Within r²SCAN+U, Ti2RuO6 (P42/mnm) is found to have a bulk modulus of 243 GPa.